Calculated properties

Compound  Case  Method  Remark  Axial ¹⁸¹Ta hyperfine coupling b (A∥ = a + 2b) [MHz]
ferroelectric orthorhombic hafnium dioxide  Ta substitutional on Hf adjacent to a Mg substitutional on Hf, charge 0, spin 1/2, about C1 symmetry, nucleus: Ta with 7 O at 1.86 to 2.22 Å, part of the defect, 3.49 Å from the atom with the most spin  r2SCAN on HSE06 geometries  transition-metal guests' couplings missed their lab check; this charge is never the stable one; the electron may be partly the host's own; the isotropic part lacks core polarization; in a test radical the isotropic part was over 25% off the all-electron value  0.10